Calculated properties

Formula; Symmetry; System; Theory; Remark; Result
reaction 7/3 Ti(C6H6)2(g) + 7 SiH2Cl2(g) → TiSi2(s) + 4/3 TiCl3(g) + 7/3 C6H6(g) + 5 SiCl2(g) + 7 C2H2(g) + 7 H2(g); -; -; r2SCAN+rVV10//rev-vdW-DF2; this method missed its lab check, putting depositions too far uphill; "electronic reaction energy 23.92 eV; reaction free energy with each gas at 1 bar (200 °C) 13.08 eV; reaction free energy with each gas at 1 bar (300 °C) 11.05 eV; reaction free energy with each gas at 1 bar (400 °C) 9.02 eV"
single Co adatom on Zn-substituted Ta(110) (Zn in 1/4 of the top layer); -; -; DFT-PBEsol; "the same calculation in r2SCAN+rVV10 missed its lab check on metal adatoms; functionals disagree on its spin; the added element's arrangement is assumed"; adsorption energy from the free atom (negative if bound) -5.389 eV
CH3OH* dissociation to CH3O* + H* on F/Ir(211) with 12.8 F atoms/nm²; -; in-plane cell area 1.09 nm²; RPBE//rev-vdW-DF2; "the barrier may be far too high, as the path may not begin at the reactant's lowest pose; any barrier to entering the layer is left out"; energy of the transition state relative to the gas-phase reactant 1.28 eV
AuAl2; Fm-3m; vacancy-mediated migration of Si, at an Al lattice site with a paired Al vacancy, rich limits bounded by the pure elements or by spontaneously forming vacancies, no competing compounds included; optB86b-vdW on r2SCAN geometries; "the same calculation in r2SCAN missed its lab check; diffusion in real samples may be far faster"; "activation energy of diffusion with equilibrium vacancies (Au-rich) 1.94 eV; activation energy of diffusion with equilibrium vacancies (Al-rich) 2.60 eV"
InGaZnO4; P2/m; Rh_Ga, Ga and Zn ordered in rows, charge 0, spin 1, about Cs symmetry, nucleus: Ga with 5 O at 1.87 to 2.19 Å, 3.35 Å from the atom with the most spin, mean of 2 alike; r2SCAN on HSE06 geometries; -; "quadrupole coupling eQVzz/h of ⁶⁹Ga 11.0 MHz; net spin on the atom (in its Voronoi cell) 0.008 electrons"
gaseous As(NMe2)2; -; name: bis(dimethylamido)arsenic; G0W0@ωB97X-D3(BJ)//ωB97X-D3(BJ); not checked against measurements; "binding energy of occupied level 13 (counted from the highest, with levels of like energy grouped) 15.2 eV; binding energy of occupied level 14 (counted from the highest, with levels of like energy grouped) 15.5 eV; binding energy of occupied level 15 (counted from the highest, with levels of like energy grouped) 15.9 eV; binding energy of occupied level 16 (counted from the highest, with levels of like energy grouped) 17.9 eV; binding energy of occupied level 17 (counted from the highest, with levels of like energy grouped) 20.1 eV; binding energy of occupied level 18 (counted from the highest, with levels of like energy grouped) 21.2 eV"
bimolecular gas-phase abstraction step Br + Ta(CH3)3Cl2 → Ta(CH2)(CH3)2Cl2 + HBr; -; -; transition-state theory with Eckart tunneling on ωB97M-V//ωB97X-D3(BJ); not checked against measurements; "log10 of the rate constant in cm³ molecule⁻¹ s⁻¹ (100 °C, high-pressure limit) -17.7; log10 of the rate constant in cm³ molecule⁻¹ s⁻¹ (200 °C, high-pressure limit) -16.3; log10 of the rate constant in cm³ molecule⁻¹ s⁻¹ (300 °C, high-pressure limit) -15.3; log10 of the rate constant in cm³ molecule⁻¹ s⁻¹ (400 °C, high-pressure limit) -14.6"
GaMe3 adsorbed on α-cristobalite SiO2(101) with 4.9 Cl per nm²; -; coverage 0.61 per nm², intact; r2SCAN+rVV10; at best metastable, as a reacted form is lower in r2SCAN+rVV10; "deformation energy of the surface 0.03 eV; deformation energy of the adsorbate 0.01 eV; interaction energy of the deformed adsorbate and surface -0.43 eV; nonlocal dispersion term of the adsorption energy -0.29 eV"
corundum (Al2O3); -; Y_Al–Cl_O pair, charge +2, spin 1/2, about C1 symmetry, nucleus: O with 4 Al at 1.87 to 2.01 Å, 2.47 Å from the atom with the most spin; r2SCAN on HSE06 geometries; in a test radical the isotropic part was over 25% off the all-electron value; "isotropic ¹⁷O hyperfine coupling a -17.4 MHz; axial ¹⁷O hyperfine coupling b (A∥ = a + 2b) -19.4 MHz"
bromellite (BeO); -; Pd_i; DFT-r2SCAN; "the spin is unsure; a lower state may be missing"; "unpaired electrons (charge +4) 0.0; unpaired electrons (charge +3) 1; unpaired electrons (charge +2) 0.0; unpaired electrons (charge +1) 1; unpaired electrons (charge 0) 0.0; unpaired electrons (charge -2) 0.0"
polar orthorhombic (Pca21) ZrO2 with Al on 3.12% of the cation sites and H on 1.56% of the anion sites; -; stress-free, one quasi-random Zr31AlO63H cell, uniform polarization reversal through the tetragonal structure; DFT-PBEsol; "the same calculation in r2SCAN+rVV10 missed its lab check; real films switch at far lower fields"; "intrinsic coercive field from the path's steepest slope (forward) 9.6 MV/cm; intrinsic coercive field from the path's steepest slope (backward) 7.4 MV/cm"
t-Hf0.25Zr0.75O2:Gd (P42/nmc) with 6.25% Gd on the cation sublattice and 1.56% charge-compensating V_O on the O sublattice; -; fully relaxed, single Zr23Hf7Gd2O63 SQS; r2SCAN+rVV10; -; volume per cation site 33.75 Å³
4H-SiC; P63mc; Si_C–Mg_Si pair, 4H polytype, charge +3, Cs symmetry, local vibrational mode: the highest of 4, mainly a stretch of C-Si, in a phonon gap; RPBE at r2SCAN's lattice; its lab check passed, but had no case like this; harmonic wavenumber 711 cm-1
5-atom Mn cluster on clean beta-phase Si3N4(0001); -; lowest-energy structure found, unreacted with the surface; r2SCAN+rVV10; "this method missed its lab check; an atom lies within the surface; the surface is metastable, as it has a lower form"; energy to detach one atom as an isolated adatom -0.72 eV
Ru; P63/mmc; C-Cl pair (interstitial C and Cl off-centre on a vacant Ru site), 96-site supercell, 2.46 Å apart, sharing no host neighbours, C beside 5 Ru, Cl beside 3 Ru; DFT-r2SCAN; "not checked against measurements; may include binding to the vacancy beside Cl; the interaction reaches far, so further shells and periodic images may matter"; binding energy (positive if they attract) 0.575 eV
NH3-aided breaking of the Si-H bond of SiF3-H by H2O under aqueous conditions; -; 3 additional explicit water molecules, 1 M etchant, associative mechanism; PBE0-D3(BJ)/SMD//B3LYP-D4; this method missed its lab check; "Gibbs energy barrier at 25 °C (largest rise from the reactants or any minimum reached first) 86.0 kJ/mol; log10 of the Eyring rate per bond in s⁻¹ (25 °C, 1 mol/L of etchant) -2.3"
amorphous indium gallium zinc oxide with an atomic ratio of In:Ga:Zn = 1:3:2; -; "Zn atom (bonded to 5 O and 1 H; to 6 O without the defect; 1.87 Å from the defect) at an O vacancy with one H 3.9 Å away (charge -1; as H on metal; the missing O was bonded to 1 Ga and 3 Zn; the metals nearest to the vacant site are Ga at 1.6 Å, Zn at 1.6 Å, Ga at 2.0 Å, Ga at 3.2 Å and Ga at 3.3 Å)"; DFT-r2SCAN; "not checked against measurements; a learned potential made the glass; it may ionize in a larger cell; metals trap two of the electrons, and in HSE06 such forms are almost never as stable as charge +1; without the cell's charged background, about 0.2 eV higher per unit of positive charge; with the core hole its sign may differ"; "initial-state Zn 1s binding-energy shift (relative to its element's mean in the defect-free film) 0.10 eV; initial-state Zn 1s binding-energy shift (relative to the same atom without the defect) 0.56 eV"
a free-standing (011) film of 8 cation layers cut from polar orthorhombic (Pca21) HfO2; -; polar axis c, bare; r2SCAN on r2SCAN+rVV10 geometries; "not checked against measurements; includes the effect of the field from its faces' net charge; it may have no barrier to the lower form; only metastable"; "excess energy per surface area (mean of both faces, relative to the crystal) 1.888 J/m²; energy relative to the bulk monoclinic (P21/c) phase 608.7 meV per cation"
gaseous C2H3; -; name: vinyl radical; binary-encounter-Bethe (BEB) theory on G0W0 levels//ωB97X-D3(BJ); this method missed its lab check; peak total electron-impact ionization cross section 5.19 Å²
p(2×1)-O/W(110) (0.5 ML, threefold hollow); -; "O atom (in CO; bonded to C) of reacted Mo(CO)6 (split into C5MoO5 (on O) and CO (on W)), areal coverage of 0.88 per square nanometer"; r2SCAN ΔSCF on r2SCAN+rVV10 geometries; "not checked against measurements; other products may be lower"; "core-level O 1s binding-energy shift (relative to O bonded to C in gaseous hexacarbonylmolybdenum, after adding the adsorbate-free surface's work function) -3.53 eV; initial-state part of the O 1s shift (relative to O bonded to C in gaseous hexacarbonylmolybdenum, after adding the adsorbate-free surface's work function) -0.55 eV; final-state (screening) part of the O 1s shift (relative to O bonded to C in gaseous hexacarbonylmolybdenum, after adding the adsorbate-free surface's work function) -2.98 eV"
the aqueous equilibrium [As(C2H3O2)(OH)2] ⇌ [AsO(C2H3O2)(OH)]⁻ + H⁺; -; ligand, in any protonation state: acetate; PBE0-D3(BJ)/SMD//B3LYP-D4 with no outer waters and a literature proton hydration energy; "the same calculation in ωB97M-V/SMD missed its lab check; the method's mean absolute error on like measurements is 4.1 log units"; pKa at 25 °C 12.1
NbC; Fm-3m; Ga on C's site; PBEsol on r2SCAN geometries; "not checked against measurements; the ideal crystal is unstable in this method"; solution energy (against bulk Ga and diamond) 3.48 eV
post-reaction complex of the ligand exchange Ta(CH3)2I3 + Al(CH3)3 → Ta(CH3)3I2 + Al(CH3)2I in the gas phase; -; total electron spin 0; ωB97M-V//ωB97X-D3(BJ); not checked against measurements; enthalpy at 298 K relative to the separated reactants -78.8 kJ/mol
cubic BAs; F-43m; Bi on B's site; DFT-HSE06; -; "distance from the Bi atom to its nearest neighbour, As (charge +2) 2.48 Å; displacement of the Bi atom from the lattice site (charge +2) 0.09 Å; distance from the Bi atom to its nearest neighbour, As (charge +1) 2.51 Å; displacement of the Bi atom from the lattice site (charge +1) 0.19 Å; distance from the Bi atom to its nearest neighbour, As (charge 0) 2.53 Å; displacement of the Bi atom from the lattice site (charge 0) 0.44 Å"
carbon on the oxygen site with added fluorine near the interface of a-SiO2 on a-InGaZnO4; -; 1.7 Å from interface 1 on the amorphous InGaZnO4 side; TASK; "one site in one model; shallow levels aren't counted; the passivant doesn't stay bonded at the defect; includes a wider rearrangement of the stack"; "stable charge with the Fermi level at the VBM of amorphous InGaZnO4 5 e; stable charge with the Fermi level at the CBM of amorphous InGaZnO4 -1 e"
borosilicate glass with four B to 15 Si (modelled as Si30B8O72); -; reaction Si-O + NH3 → Si-NH2 + H-O of one molecule with one Si-O bond, at one 1.63 Å bond picked for a low transition state and for a low product, with the attacked Si bonded to 4 O, and the leaving O to 1 B and 1 Si at an angle of 137° to the bond, before the molecule comes; r2SCAN+rVV10; the glass is a bond-switching model; "Bader charge of the attacked Si 3.27 e; Bader charge of the leaving O -1.62 e"
Al(acac)(CH3)2* → Al(CH3)2* + acac* on Pt(111); -; acac: acetylacetonate; harmonic transition-state theory on rev-vdW-DF2; "this method missed its lab check on barriers; a bond is so stretched that an adsorbate may be little more than its pieces; a reactant or product has no intact minimum; further bonds break past the saddle"; "log10 of the forward rate constant in s⁻¹ (200 °C) 6.9; log10 of the forward rate constant in s⁻¹ (300 °C) 8.2; log10 of the forward rate constant in s⁻¹ (400 °C) 9.2"
bilayer of GaSe-type GaInS2 (S-Ga-In-S from the bottom) on ZrS2 in AbC BccB stacking; -; sites labeled bottom to top, uppercase for anions and lowercase for cations, strained to the same lattice parameter; rev-vdW-DF2 with spin-orbit coupling; not checked against measurements; calculated band gap 0.90 eV
WSi2; I4/mmm; S_i, S incorporated from H2S with loss of H2, at its preferred site coordinated to 6 Si and 2 W; DFT-r2SCAN; not checked against measurements; "solution energy (without zero-point energy) 7.40 eV; solution energy (with zero-point energy) 7.35 eV"
oxidative addition reaction RuH2(PF3)3 + SiH2Cl2 → RuH3(SiHCl2)(PF3)3 in the gas phase; -; -; ωB97X-D3(BJ); -; Hirshfeld charge on the Ru in the product 0.01 e
amorphous ternary oxide containing gallium and zinc in a mole ratio of 1 to 2; -; "O atom (bonded to 1 Ga and 3 Zn; 3.11 Å from the defect) at an O vacancy holding one H (charge +1; as H on metal; the missing O was bonded to 1 Ga and 3 Zn; nearest metals Zn at 1.7 Å, Zn at 2.3 Å, Zn at 2.5 Å, Zn at 2.6 Å and Ga at 3.3 Å)"; DFT-r2SCAN; "not checked against measurements; a learned potential made the glass; includes a lasting rearrangement of the glass; without the cell's charged background, about 0.2 eV higher per unit of positive charge; with the core hole its sign may differ"; "initial-state O 1s binding-energy shift (relative to its element's mean in the defect-free film) 0.06 eV; initial-state O 1s binding-energy shift (relative to the same atom without the defect) 0.01 eV"
bare Al(111) surface; -; ordered monolayer of the thiol C12H23F3S (R-SH → RS* + ½ H2, R = 12,12,12-trifluorododecyl), 4.84 molecules per square nanometre, with 1 in the computational cell; BEEF-vdW on rev-vdW-DF2 geometries; "this kind of calculation missed its lab check; such changes were mostly too negative; a thicker slab binds a little more weakly"; change in work function on coating 0.70 eV